{"formula": "Ga1 N1", "case": "B–Mn defect pair (B_Ga–Mn_Ga), C1-symmetric defect with net charge -1", "xc": "DFT-r2SCAN", "shortest B–N bond length at the defect [Å]": 1.585, "total spin magnetic moment [μ_B]": 5}
{"formula": "a-In–Ga–Zn–O with cation ratio In:Ga:Zn = 3:2:1", "case": "O atom (bonded to 2 In and 2 Ga at 1.88 to 2.34 Å), defect-free, melt-quenched sample 7", "xc": "DFT-r2SCAN", "remark": "such values missed their lab check; a learned potential made the glass", "¹⁷O quadrupolar coupling constant C_Q [MHz]": 3.10, "η (EFG)": 0.62}
{"formula": "gas-phase ion-pair formation e⁻ + GeH3(NHtBu) → GeH2(NHtBu)⁺ + H⁻ + e⁻", "xc": "CCSD(T)//ωB97X-D3(BJ)", "remark": "not checked against measurements", "minimum energy thermochemically required for the reaction at 0 K [eV]": 9.04}
{"formula": "amorphous ternary oxide containing gallium and zinc in a mole ratio of 1 to 2", "case": "H atom (of a hydroxyl; nearest O at 1.025 and 1.52 Å; its O has Ga at 1.92 Å (which has 4 O), Zn at 2.01 Å (4 O), Zn at 2.28 Å (5 O)) at interstitial H (charge +1; as a hydroxyl; nearest metals Ga at 2.2 Å, Ga at 2.4 Å, Zn at 2.5 Å, Zn at 2.7 Å and Zn at 2.9 Å)", "xc": "LAK on r²SCAN geometries", "remark": "such values missed their lab check, which had only other elements; a learned potential made the glass", "²H NMR quadrupolar coupling parameter C_Q [MHz]": 0.139, "η (EFG)": 0.19}
{"formula": "tetragonal SrTiO3", "sg": "I4/mcm", "case": "Cd on Ti's site, charge -1, spin 1/2, about C1 symmetry, nucleus: O with 1 Ti at 1.79 Å, 1 Cd at 2.15 Å and 4 Sr at 2.62 to 2.99 Å, 4.87 Å from the atom with the most spin", "xc": "r²SCAN on HSE06 geometries", "remark": "this charge is never the stable one; some of the distortion may be the host's own; in a test radical the isotropic part was over 25% off the all-electron value", "¹⁷O isotropic hyperfine coupling constant [MHz]": -5.85, "¹⁷O anisotropic HFCC A_aniso (A∥ = A_iso + 2A_aniso) [MHz]": -2.86}
{"formula": "the gas-phase protolysis Sc(OH)Br2 + H2O → Sc(OH)2Br + HBr", "xc": "PBE0-D3(BJ)//ωB97X-D3(BJ)", "remark": "the same calculation in ωB97M-V missed its lab check on transition metals' reaction enthalpies", "enthalpy of reaction at 298 K [kJ mol⁻¹]": 41.1}
{"formula": "amorphous ternary oxide containing indium and zinc in a mole ratio of 1 to 1", "case": "Zn atom (bonded to 5 O; 3.56 Å from the defect) at an O vacancy with one H 4.2 Å away (charge +1; as H on metal; the missing O was bonded to 3 In and 1 Zn; the metals nearest to the vacant site are In at 2.0 Å, In at 2.3 Å, In at 2.5 Å, Zn at 2.6 Å and Zn at 2.6 Å)", "xc": "DFT-r2SCAN", "remark": "such values missed their lab check; a learned potential made the glass; the sign means little, as η is near 1", "⁶⁷Zn NQCC (C_Q) [MHz]": -10.7, "η (EFG)": 0.96}
{"formula": "diamond cubic Si", "sg": "Fd-3m", "case": "Te on Si's site next to Zn on Si's site, charge +1, spin 1/2, about Cs symmetry, nucleus: Si with 4 Si at 2.36 to 2.37 Å, 3.8 Å from the atom with the most spin, mean of 2 alike", "xc": "PBEsol on HSE06 geometries", "remark": "probably depends on the cell's size; the isotropic part lacks core polarization", "²⁹Si isotropic hyperfine coupling constant [MHz]": -5.54, "²⁹Si anisotropic HFCC A_aniso (A∥ = A_iso + 2A_aniso) [MHz]": -3.14}
{"formula": "•Si≡O_3 centre near the Si(111)/SiO2 interface (model 2)", "case": "1.2 Å into the amorphous SiO2 from interface 1, total charge 0, reaction: Si• + H2 → Si-H + H", "xc": "LC-ωPBE + transition-state theory with a kT/h prefactor", "remark": "one path at one site in one model; the same calculation in HSE06 missed its lab check", "lg(kf/s⁻¹), ZPE-corrected, at 125 °C": 8.4, "lg(kf/s⁻¹), ZPE-corrected, at 400 °C": 10.5, "log10 of the backward rate constant in s⁻¹, including ZPE correction, at 125 °C": 10.4, "log10 of the backward rate constant in s⁻¹, including ZPE correction, at 400 °C": 11.7}
{"formula": "wurtzite CdSe (P63mc) with Al on 6.25% of the Cd sites (1.1×10²¹ cm⁻³)", "case": "periodic array of neutral dopants, at the undoped r2SCAN+rVV10 lattice, no spin-orbit coupling", "xc": "LAK on r²SCAN geometries", "remark": "the same calculation in HSE06 missed its lab check", "increase in the optical gap ΔEg,opt (undoped host, rigid bands, equal electron density) [eV]": 1.501, "rigid-band electron optical effective mass of the undoped host at equal carrier density [m_0]": 0.471, "bare plasma energy for the same number of electrons in the rigid bands of the undoped host [eV]": 1.79}
{"formula": "bare CoSi2(111), ending in a Si-Co-Si trilayer", "case": "ordered monolayer of the carboxylic acid C11H5F17O2 (R-COOH → RCOO* + ½ H2, R = 1H,1H,2H,2H-perfluorodecyl), coverage 2.34 molecules nm⁻², 2 per surface cell", "xc": "rev-vdW-DF2", "remark": "this kind of calculation missed its lab check; such tilts were far too large", "average angle between the molecular tails and the surface normal [deg]": 57.5}
{"formula": "amorphous Al2O3 with 7.2 OH per nm²", "case": "C atom (in C2H5Zn; bonded to 2 H, C and Zn) of the adsorbed product of the step O-H* + ZnEt2 → O-ZnEt* + C2H6, coverage 0.90 per nm²", "xc": "HSE06 ΔSCF on r²SCAN+rVV10 geometries", "remark": "its lab check passed, but had no case like this; one small patch, and a learned potential made the glass; the surface is metastable, as it has a lower form; the product may have lower forms", "C 1s BE (vs. E_vac of the adsorbate-free surface, one-point calibration to experiment) [eV]": 289.41}
{"formula": "beta-Si3N4", "case": "C–Hf defect pair (C_Si–Hf_Si), net spin moment: 1 μB for charge -1, 0 μB for charge -2", "xc": "HISS + one-dimensional multiphonon theory with HSE06 coupling", "remark": "it has rearranged away from the named sites; the carrier changes its orbital on the way; one vibration describes it poorly; from an extrapolated curve; other routes probably dominate; such values missed their lab check badly, and real capture can be far faster", "direct NMP hole capture cross section, 300 K, charge state -2 [cm²]": 9.9e-15}
{"formula": "Ge(100)-(2×1), with one Cl on each dimer atom, after replacing 6.3 Cl per nm² by F", "case": "1.28 nm² cell", "xc": "HSE06//r²SCAN+rVV10", "remark": "r2SCAN+rVV10 missed its lab check on level shifts", "change in the vacuum level from the unmodified surface, with potentials aligned deep in the slab [eV]": 0.88}
{"formula": "monoclinic ZrO2", "sg": "P2_1/c", "case": "Si–Y defect pair (Si_Zr–Y_Zr), charge -1, C1 symmetry, local vibrational mode: the 3rd highest of 3, mainly a stretch of O-Si", "xc": "DFT-r2SCAN", "remark": "may lie within the host's longitudinal optical band", "squared amplitude of the normalised mass-weighted eigenvector on one O atom at a distance of 1.66 Å from the defect Si": 0.61, "mode kinetic energy fraction on the defect Si": 0.21, "squared amplitude of the normalised mass-weighted eigenvector on one O atom at a distance of 1.69 Å from the defect Si": 0.07, "squared amplitude of the normalised mass-weighted eigenvector on one O atom at a distance of 1.64 Å from the defect Si": 0.06}
{"formula": "clean (110) surface of molybdenum", "case": "band of the up-and-down vibration of H bonded to three Mo (mixed with the in-plane vibration of H bonded to three Mo; one mode per cell) at the reacting site after the step Et* → CH2=CH2* + H* (earlier: Et is adsorbed alone), in-plane cell area of 1.1 nm²", "xc": "r²SCAN+rVV10", "remark": "the product may have lower forms", "fraction of the band's vibrational character from the assigned motion [%]": 64}
{"formula": "Nb", "sg": "Im-3m", "case": "Cl trapped at a vacancy, Cl next to 5 Nb", "xc": "DFT-r2SCAN", "QTAIM atomic charge q(Cl) [e]": -0.95, "Cl Bader volume [Å3]": 17.7}
{"formula": "thermal ALD of Cu on Cu(111) from Cu(P(CH3)3)(acac), then CH3CH2OH", "case": "doses: 10 Pa for 2 s then 100 Pa for 10 s, with 5 s purges, acac: acetylacetonate", "xc": "a mean-field microkinetic model on r²SCAN+rVV10//rev-vdW-DF2 (worse than guessing on published processes)", "remark": "this model missed its lab check; the model has no sink for the precursor's carbon, so any that stays limits growth; unlimited, CVD-like growth from an endless supply of gas, with solid C favoured", "net GPC (Cu, 300 °C) [atoms/nm²]": 1400}
{"formula": "the reaction [CH3][N]1[SiH2]2[N]([CH3])[C]12[CH3]* → cyclo[C(CH3)(NCH3)N(CH3)SiH2]* on Ni/Si-terminated NiSi(010) (axes b < a < c)", "xc": "RPBE//rev-vdW-DF2", "remark": "a bond is so stretched that an adsorbate may be little more than its pieces; further bonds break past the saddle; the top lies below the separated reactants or products", "transition-state energy relative to the adsorbed reactant [eV]": 0.27}
{"formula": "N2 O1 Si2", "sg": "Cmc2_1", "case": "Al–B defect pair (Al_Si–B_Si), charge 0, spin 1, about C1 symmetry, nucleus: N with 1 B at 1.58 Å, 1 Si at 1.77 Å and 1 Al at 1.93 Å, with the most spin", "xc": "DFT-HSE06", "isotropic hyperfine parameter A_iso of ¹⁴N [MHz]": 13.8, "nitrogen-14 anisotropic hyperfine parameter (A∥ − a)/2 [MHz]": 19.5, "¹⁴N nuclear quadrupole coupling constant [MHz]": 4.68, "quadrupole asymmetry parameter": 0.48, "Voronoi atomic spin population ρ [electrons]": 0.832, "s contribution to the site's PAW-sphere spin magnetisation [electrons]": 0.020}
{"formula": "gas-phase dissociative ionization e⁻ + CoCp(CO)(SMe2) → CoCp(SMe2) + CO⁺ + 2 e⁻", "xc": "ωB97M-V//ωB97X-D3(BJ)", "remark": "not checked against measurements; a ground state's spin is unsure", "minimum energy thermochemically required for the reaction at 0 K [eV]": 15.20}
{"formula": "α-cristobalite SiO2(101) with 4.9 single silanols per nm²", "case": "band of the Si-O stretch of OH bonded to Si (mixed with the motion of the slab's own bonds; 2 modes per cell) at the reacting site before the step O-HfI3* + H2S → O-HfI2(SH)* + HI (earlier: HfI4 binds at O-H and loses I as HI), 1.6 nm² cell", "xc": "rev-vdW-DF2", "remark": "not checked against measurements", "absolute IR intensity A per cell (E-field perpendicular to the surface) [km/mol]": 12}
{"formula": "gas-phase dissociative electron attachment e⁻ + Rh(NH2)(chd) → Rh(NH2)⁻ + chd", "case": "chd: 1,3-cyclohexadiene", "xc": "CCSD(T)//ωB97X-D3(BJ)", "remark": "not checked against measurements; some of this molecule's thresholds have a large triples correction", "minimum energy thermochemically required for the reaction at 0 K [eV]": 2.42}
{"formula": "monoclinic HfO2", "sg": "P2_1/c", "case": "N–Ti defect pair (N_O–Ti_Hf), charge 0, spin 1/2, on the O site with 3 Hf at a mean 2.08 Å, about C1 symmetry, nucleus: Ti with 6 O at 1.87 to 2.29 Å and 1 N at 1.95 Å, part of the defect, 1.95 Å from the atom with the most spin", "xc": "PBEsol on HSE06 geometries", "remark": "this charge is never the stable one", "Voronoi atomic spin population ρ [electrons]": -0.021}